Computed values

a collision-limit estimate on PBE0-D3(BJ) gives the gas-phase reaction GaFCl2 → GaCl2 + F (remark: not checked against measurements) a log10(k∞,max/s⁻¹) at 200 °C of -36.6, a log10(k∞,max/s⁻¹) at 300 °C of -27.3 and a log10(k∞,max/s⁻¹) at 400 °C of -20.7. r2SCAN on HSE06 geometries predicts that C in an interstitial position (C_{i}) in monoclinic zirconia (space group P2_1/c) (charge +3, spin 1/2, about C1 symmetry, nucleus: O with 1 C at 1.35 Å and 3 Zr at 2.25 to 2.43 Å, 1.35 Å from the atom with the most spin) (remark: this charge is never the stable one; in a test radical the isotropic part was over 25% off the all-electron value) has a ¹⁷O hyperfine coupling (Axx + Ayy + Azz)/3 of -32.3 MHz and a uniaxial hyperfine constant b of the oxygen-17 nucleus (A∥ = a + 2b) of -16.6 MHz. r2SCAN-D4//ωB97X-D3(BJ) gives the addition channel of the gas-phase CrO2Cl2 + H2 reaction leading to Cr(OH)2Cl2 (remark: not checked against measurements) an enthalpy of reaction at 298 K of -160.7 kJ/mol. HSE06 on r2SCAN geometries gives an O atom (bonded to 1 In and 3 Zn at 1.90 to 2.27 Å) in low-density amorphous InGaZnO4 (4.75 g/cm³) (sample 5, generated by quenching, no defect introduced) (remark: such values missed their lab check; a learned potential made the glass) a NQCC C_Q for ¹⁷O of -1.25 MHz. rev-vdW-DF2 gives RhO(cod) adsorbed on Rh(211) (cod: 1,5-cyclooctadiene) (remark: this method missed its lab check) a formation energy relative to Rh(s), CH4(g), H2O(g) and H2(g) of 6.17 eV. r2SCAN predicts that heavily doped Ge (Fd-3m) with B substituting for 0.463% of the host atoms (2.0×10²⁰ cm⁻³) (periodic neutral impurities, r2SCAN lattice of the undoped host, spin-orbit coupling neglected, conduction band minimum taken at the L point) (remark: the same calculation in HSE06 missed its lab check) has an optical band gap widening (undoped host, same hole concentration, jellium background) of 0.348 eV, a hole effective mass from the plasma frequency (undoped host in jellium, same p) of 0.260 m₀ and a ħω_p (unscreened, undoped host with jellium background, equal hole density) of 1.04 eV. HSE06 predicts that interstitial C near the interface of SiO2 with the polar 4H-SiC faces, (0001) and (000-1) (4.5 Å into amorphous SiO2 from interface 2 (C face, (000-1), of 4H-SiC), bonded to 1 O + 1 Si at charge +2 and to 1 O + 2 Si at charge -2) (remark: one site in one model) has a net spin magnetic moment in charge state 0 of 0.00 Bohr magnetons, a nearest-neighbour distance of the C atom (C–O), q = 0 of 1.217 Å and an IAO partial charge on C (charge state 0) of -0.22 e. scalar-relativistic CCSD(T) predicts that an isolated neutral B–Os atom pair (lowest electronic state found, relative to the separated-atom limit) (remark: not checked against measurements; lacks spin-orbit coupling, which matters here) has an interaction energy at a separation of 1.3 Å of 3.955 eV, an interaction energy at a separation of 1.4 Å of 0.088 eV and an interaction energy at a separation of 1.5 Å of -2.316 eV. ωB97M-V//ωB97X-D3(BJ) predicts that the gas-phase ion-pair formation e⁻ + B(iPr)Cl2 → BCl2⁻ + iPr⁺ + e⁻ (remark: not checked against measurements) has a thermochemical threshold Eth(0 K) of 10.10 eV. HSE06 predicts that a Ge dangling bond (backed by three Ge) with added H near the interface of SiO2 on Ge(001) (0.7 Å into the Ge from interface 1) (remark: one site in one model; shallow levels aren't counted; a lower structure may be missing) has a stable charge state throughout the Ge band gap of 0.00 e. r2SCAN-D4//ωB97X-D3(BJ) predicts that gaseous SiF(NCO) (name: fluoro(isocyanato)silicon) (remark: not checked against measurements) has an ionisation energy (vertical) of 9.93 eV, a first adiabatic ionization energy of 9.51 eV, a VEA of 0.75 eV, an adiabatic electron affinity (EA_a) of 0.96 eV and a vertical detachment energy (VDE) of the anion of 1.18 eV. PBE0-D3(BJ)/SMD//B3LYP-D4 with no outer waters predicts that the complexation equilibrium [Hg(H2O)6]²⁺ + SO4²⁻ ⇌ [Hg(SO4)(H2O)5] + H2O in water (ligand, in any protonation state: sulfate) (remark: the same calculation in ωB97M-V/SMD missed its lab check; the method's mean absolute error on like measurements is 8.8 log units) has a log10 of the complex formation constant at 25 °C of 11.4. r2SCAN + T-matrix gives a Na-for-Si substitution (Na_{Si}) in 4H-silicon carbide (4H polytype, quasicubic silicon site, -3 charge state) (remark: not checked against measurements; the defect's scattering is probably a little low; a weak resonance can come from the cell's size) a phonon frequency at the scattering resonance of 6.1 THz. optB88-vdW//rev-vdW-DF2 predicts that AlI2* → AlI* + I* on the Al-terminated Al3Ti(110) surface (remark: the same calculation in rev-vdW-DF2 missed its lab check; the top lies below the separated reactants or products) has a transition-state energy relative to the adsorbed reactant of 0.24 eV. rev-vdW-DF2//r2SCAN+rVV10 gives the reaction GaH(g) → GaH* (adsorption of a growth species) on pristine AlN(11-20) (in-plane supercell area of 1.07 nm²) (remark: not checked against measurements) an adsorption energy (negative if bound) of -2.52 eV. RPBE//rev-vdW-DF2 predicts that the reaction AlH(EtCp)* → Al(EtCp)* + H* on Al/Co-terminated CoAl(110) (remark: this method puts whole depositions too far uphill) has a ΔE_rxn (species adsorbed separately) of -1.52 eV. rev-vdW-DF2//r2SCAN+rVV10 gives the reaction Br(g) → Br(surface) on clean Pt(111) surface after uptake of 15.0 Br atoms/nm² (surface area of 0.80 nm² per cell) (remark: r2SCAN+rVV10 missed its lab check; a rebuilt layer, which a real surface needn't reach; r2SCAN+rVV10's magnetism here may be an artefact) an average reaction energy from zero to this coverage of -2.15 eV. transition-state theory on optB88-vdW//r2SCAN+rVV10 (no better than guessing on published processes) gives the initial uptake of trimethylaluminium after the inhibitor bis(dimethylamino)dimethylsilane (100 Pa; a layer with a one-molecule gap in each cell wherever it stays) on bare Ru(0001) vs. a-Al2O3 (7.2 OH/nm²) (at 10 Pa precursor) (remark: r2SCAN+rVV10 missed its lab check on sticking probabilities; first steps on ideal surfaces, not a film's selectivity; one patch of a glass that a learned potential made; the slab has a lower form; this approach missed its lab check on selectivity; uptake on Ru(0001) may be too high) a log10 of the uptake rate ratio of Ru(0001) to Al2O3 at 150 °C of 0.0. r2SCAN+rVV10 predicts that a rutile TiO2 supercell (8 formula units) containing 1 oxygen vacancy and 2 Y substituting for Ti ((110) film with in-plane lattice fixed to MoO2, most favorable arrangement found, P1 symmetry, a ≤ b in the ideal rutile frame) (remark: not checked against measurements; the rutile cell is partly reconstructed; functionals give different space groups; for one orientation of the dopants) has a unit-cell dimension a of 4.833 Å, a lattice constant b of 5.364 Å, a unit-cell edge length c of 2.786 Å, a cell volume per formula unit of 35.37 Å3 and a maximum lattice angle deviation from 90° of 11.1 °. PBEsol on HSE06 geometries predicts that a pair made of a Si-for-Al substitution and an Al vacancy (Si_{Al}–V_{Al}) in alpha-alumina (space group R-3c) (charge +1, spin 3/2, about C3 symmetry, nucleus: Al with 6 O at 1.82 to 2.00 Å, 1.93 Å from the atom with the most spin, mean of 3 alike) (remark: the ground state is unsure) has an aluminum-27 nuclear quadrupole coupling eQV_zz/h of 3.57 MHz and a Voronoi atomic spin population ρ of -0.003 electrons. ωB97M-V//ωB97X-D3(BJ) predicts that gaseous SiMe2(OEt)2 (name: diethoxydimethylsilane) has an energy change of the cation on relaxation from the neutral geometry of -0.69 eV. r2SCAN+rVV10 with PBEsol's Born charges and ε∞ predicts that rutile TiO2 ((100) film strained 50% of the way to the lattice of RuO2, space group Pnn2, the ideal rutile cell's axes, single domain at 0 K and fixed strain) (remark: this method missed its lab check; functionals disagree on how polar it is; the cell is polar, so this may be a frozen ferroelectric's response; undoped rutile TiO2 comes out much too soft) has an average total (electronic + ionic) dielectric constant of 314, an out-of-plane static dielectric constant of 287, a static dielectric constant along a of 287, a b-axis static k value of 257 and a static permittivity parallel to the c axis of 398. r2SCAN+rVV10 gives one N2 molecule in Ta2O5 with an amorphous structure (saddle point at a single cell's diffusion bottleneck, in an Ta5O5 ring, centered 1.31 Å from the closest atom of the guest-free glass, closest contact d(N–O) = 2.41 Å) (remark: a learned potential made the glass; bonds of the glass change) a total Bader charge of the molecule of -0.08 e, a bond length of the molecule of 1.120 Å, a largest shift in position of a host atom of 1.23 Å and a glass strain energy of 1.75 eV. r2SCAN+rVV10 gives one Ne atom in amorphous TiO2 (at one cell's lowest site, centred 2.43 Å from the nearest atom of the undisturbed glass, closest contact Ne to O 2.56 Å, at rest) (remark: a learned potential made the glass) a maximum guest harmonic frequency in the frozen-host approximation of 210 1/cm, a 2nd highest harmonic normal-mode frequency of the gas species with the glass network fixed of 190 1/cm and a 3rd highest harmonic eigenfrequency of the guest with the glass immobilised of 130 1/cm. r2SCAN (VASP) gives Mo_Al at the (111) intrinsic stacking fault in Al (aluminum) (space group Fm-3m) a net atomic charge of Mo from Bader analysis, site nearest the fault plane of -1.9 e, a distance from Mo on the site closest to the fault plane to its nearest Al neighbor of 2.775 Å, a Mo off-site displacement (site nearest the fault plane) of 0.05 Å, a Bader charge on Mo in the bulk-like region far from the fault of -2.0 e, a minimum Mo–Al distance far from the fault plane of 2.774 Å and a distance of the Mo atom from its ideal site in the bulk-like region far from the fault of 0.00 Å. transition-state theory on ωB97M-V//r2SCAN+rVV10 gives the reaction RuO4 → RuO4 (which only trades O with the surface, and is left with no bond to it) on amorphous MoO3 with 4.1 OH/nm² (model of the native oxide on Mo) (1.46 nm² surface unit cell, gas-phase pressure of 10 Pa) (remark: r2SCAN+rVV10 missed its lab check on sticking probabilities; an upper limit; from a constrained structure, not a true saddle; one patch of a glass that a learned potential made; with estimated vibrations) an Arrhenius activation energy at 250 °C, relative to the adsorbed state of 1.49 eV, a base-10 logarithm of the unimolecular rate constant from the adsorbed state in s⁻¹ at 250 °C of -1.2 and a log10(r_fwd / s⁻¹) per site at 250 °C, reverse reaction neglected of -8.6. ωB97M-V//PBE0-D3(BJ) gives the gas-phase reaction MoCp(CO)2(NO) → Mo(CO)2(NO) + Cp (remark: not checked against measurements; unsure, as CCSD(T) disagrees) a bond dissociation enthalpy at 298 K of 501.9 kJ/mol, a free energy change ΔG for the reaction at 298 K, 1 bar of 438 kJ/mol, a free energy change ΔG for the reaction at 500 K, 1 bar of 393 kJ/mol and a free energy change ΔG for the reaction at 700 K, 1 bar of 349 kJ/mol. CCSD(T)//PBE0-D3(BJ) predicts that the gas-phase reaction Zr(NMe2)3(OEt) → ZrH(NMe2)3 + MeCHO (remark: not checked against measurements) has a reaction enthalpy at 298 K of 230.1 kJ/mol. RPBE//rev-vdW-DF2 gives the reaction Ir(MeCp)(chd)* + O* → Ir(cyclo[C(CH2)CHCHCHCH])(chd)* + OH* on Ir(111) precovered with 5.0 O per nm² (1.61 nm² cell, chd: 1,3-cyclohexadiene) an energy barrier measured from the isolated adsorbed reactants of 1.46 eV. LAK + Boltzmann transport with a constant relaxation time predicts that ullmannite-type NiSbSe (r2SCAN-optimized geometry) (remark: the same calculation in r2SCAN missed its lab check on Hall coefficients for a constant mean free path; the mean Hall coefficient's sign depends on the scattering that is assumed) has an ordinary Hall coefficient for ωcτ ≪ 1 at 295 K (RH < 0 for electrons) of -6.23 ×10⁻¹⁰ m³/C. PBE0-D3(BJ) predicts that the gas-phase reaction TaF5 + H2O → TaF4(OH) + HF has a magnitude of the imaginary vibrational frequency at the first-order saddle point of 402 1/cm, a breaking O-H bond length in the transition state of 1.332 Å, a breaking Ta-F bond length in the transition state of 2.202 Å, a forming F-H bond length in the transition state of 1.066 Å and a forming Ta-O bond length in the transition state of 2.039 Å. r2SCAN predicts that a Zn atom (bonded to 5 O; 3.99 Å from the defect) at an O vacancy holding two H (charge +2; as one H on metal and a hydroxyl; the missing O was bonded to 2 In, 1 Ga and 1 Zn; nearest metals Ga at 1.7 Å, In at 2.2 Å, Zn at 2.6 Å, In at 2.7 Å and Ga at 3.7 Å) in amorphous In-Ga-Zn oxide (In:Ga:Zn = 1:3:2) (remark: such values missed their lab check; a learned potential made the glass) has a ⁶⁷Zn quadrupolar coupling constant C_Q of 15.6 MHz and an asymmetry ηQ of the quadrupole coupling tensor of 0.22.